clean strained-Si (001) surface (2×1, −1.5% in-plane strain), reaction GeH4(g) → GeH3* + H* (dissociative adsorption) at the two atoms of one dimer (bare Si and bare Si), 2.29 nm² slab cell / transition-state theory on RPBE//r²SCAN+rVV10 (remark: r2SCAN+rVV10 missed its lab check on barriers) / log10(rate/s⁻¹) per free site from the gas at 1 Torr, 400 °C -0.2 / log10(rate/s⁻¹) per free site from the gas at 1 Torr, 600 °C 0.5 / log10(rate/s⁻¹) per free site from the gas at 1 Torr, 800 °C 1.1 / log10(rate/s⁻¹) per free site from the gas at 1 Torr, 1000 °C 1.4
gas-phase ion-pair formation e⁻ + Ge(iPr)Cl3 → Ge(iPr)Cl2⁺ + Cl⁻ + e⁻ / PBE0-D3(BJ)//ωB97X-D3(BJ) (remark: not checked against measurements) / thermochemical threshold Eth(0 K) 7.87 eV
a-Si3N4 with an areal density of 4.3 per nm² for NH2 and 4.3 per nm² for NH, reaction [C2H3O2]* + Ru(cymene)(chd) → [C2H3O2]Ru(cymene)* + chd (Ru(cymene)(chd) = (1,3-cyclohexadiene)(p-cymene)ruthenium) at a full inhibitor layer of acetic acid (bound by AcOH + NH2* → C2H3O2* + NH3; 4.3 per nm²), lateral cell area: 1.16 nm² / r²SCAN+rVV10 (remark: not checked against measurements; from a constrained structure, not a true saddle; its edge-sharing tetrahedra may be unusually reactive; one patch of a glass that a learned potential made; the slab has a lower form; the true top may be higher) / TS energy relative to separated reactants 2.60 eV / ETS − EIS, with the adsorbed state as initial state (IS) 3.55 eV
dissociation of SiHOCH(CH2N(CH3)2)(CH3)* into dmap* and SiH* on the Ni-terminated δ-Ni2Si(100) surface (axes b < a < c), dmap: 1-dimethylamino-2-propoxide / harmonic transition-state theory on RPBE//rev-vdW-DF2 / 200 °C forward rate constant, log10(k/s⁻¹) 0.5 / 300 °C forward rate constant, log10(k/s⁻¹) 2.6 / 400 °C forward rate constant, log10(k/s⁻¹) 4.0 / log10 of the site-normalized backward rate constant in s⁻¹ at unit coverages, 300 °C 4.5
interstitial H in a stack of monoclinic HfO2(010) between Mo(110) electrodes with 5.6 more O per nm², 1.6 Å from the electrode's outer plane at interface 1, 9.4×10¹³ per cm² / DFT-PBEsol (remark: one site in one model; only its sign was checked against measurements) / electron barrier shift (positive for an increase in effective work function) 0.12 eV
an extra Ge atom in hydrogenated amorphous silicon nitride (SiN:H) with 20% H, charge +4, Fermi level at mid-gap, mean over cells' lowest sites / DD-PBE0 on r²SCAN geometries (remark: not checked against measurements; the glass is a bond-switching model; the guest binds to a flaw of the glass in some cells) / insertion energy relative to an isolated Ge atom 4.20 eV
thermal ALD of Mo on Mo(321) from Mo(C6H6)2, then H2, doses: 10 Pa for 2 s then 100 Pa for 10 s, with 5 s purges / a mean-field microkinetic model on rev-vdW-DF2 (worse than guessing on published processes) (remark: this model missed its lab check; every site acts as a step edge in the model; the precursor already loosens a ligand as it lands; the model has no sink for the precursor's carbon, so any that stays limits growth; saturation is unsure, as dense layers rebuild the surface; no growth of Mo, with solid MoC favoured; that may be false, as this functional puts deposition too far uphill) / net Mo gain per ALD cycle at a substrate temperature of 100 °C 0.00 atoms/nm² / net Mo gain per ALD cycle at a substrate temperature of 200 °C 0.00 atoms/nm² / net Mo gain per ALD cycle at a substrate temperature of 300 °C 0.00 atoms/nm² / net Mo gain per ALD cycle at a substrate temperature of 400 °C 0.00 atoms/nm²
HF2⁻-mediated Hf–O bond scission in the HfO2 model cluster Hf(OH)3-OHf(OH)3 in water, 1 further explicit water, etchant at 1 mol/L, a path on which the metal first binds the new group / PBE0-D3(BJ)/SMD//B3LYP-D4 (remark: this method missed its lab check; includes the metal's uptake of water; the metal may hold too few waters; with so few waters the separated reactants lie too high, so the etchant seems too reactive; forms with a further bridge, which can be much lower, were left out) / reactant-complex free energy at 25 °C, referenced to the free reactants -4.3 kJ/mol / free energy of intermediate 1 (bond not yet cleaved, new ligand other than water bound to the metal) at 25 °C with respect to the separated reactants -59.7 kJ/mol / free energy of the second transition state (formation of the Hf–F bond) relative to the isolated reactants at 25 °C -36.6 kJ/mol / Gibbs free energy of the second intermediate (bond intact, new non-water ligand on the metal) relative to the separated reactants at 25 °C -109.9 kJ/mol / free energy of the H-transfer transition state TS3 relative to the isolated reactants at 25 °C -62.4 kJ/mol / Gibbs free energy of the third intermediate (bond intact, new non-water ligand on the metal) relative to the separated reactants at 25 °C -116.2 kJ/mol
Si-terminated hexagonal MoSi2(10-11) covered with atomic carbon, simulation cell of 1.07 nm² in the surface plane / RPBE//rev-vdW-DF2 (remark: not checked against measurements; the surface itself rearranges) / adlayer formation energy per adsorbate at 3.7/nm², with gaseous CH4 and H2 as reference states 2.20 eV / adlayer formation energy per adsorbate at 5.6/nm², with gaseous CH4 and H2 as reference states 2.23 eV / adlayer formation energy per adsorbate at 7.5/nm², with gaseous CH4 and H2 as reference states 2.38 eV / adlayer formation energy per adsorbate at 10.3/nm², with gaseous CH4 and H2 as reference states 2.57 eV / adlayer formation energy per adsorbate at 11.2/nm², with gaseous CH4 and H2 as reference states 2.62 eV
ZrO2 in the monoclinic P21/c phase with Ge on 6.25% of cation sites, the dopants occupying adjacent cation planes in turn, planes perpendicular to the polar-phase b axis, no applied stress or strain, modeled with a Zr30Ge2O64 cell / r²SCAN+rVV10 (remark: not checked against measurements) / mean high-frequency relative permittivity 4.82
missing oxygen atom near the interface of o-Hf0.5Zr0.5O2(100) on a-Al2O3, interface 1, depth 0.0 Å into a-Al2O3, CN(Al) = 2, CN(Hf) = 1, CN(Zr) = 1 / TASK (remark: one site in one model; a lower structure may be missing; the same calculation in HSE06 missed its lab check) / defect effective U parameter centered on charge state +1 0.22 eV
reactant complex of the gas-phase reaction Hf(CH3O)3Cp + Si(NH2)4 → Hf(CH3O)3(NH2) + Si(NH2)3(cyclo[CHCHCHCHCH]), singlet; second reactant: a molecular model of an amino group; surface modeled: silicon nitride / ωB97X-D3(BJ) / entropy minus the summed entropies of the isolated reactants, all at 1 bar and 298 K -213.2 J/(mol K) / Hf–N distance for the extra bond between the two reactants 2.44 Å / Mayer bond index of the additional Hf–N bond joining the two reactants 0.34 / Hirshfeld charge of the first reactant fragment -0.34 e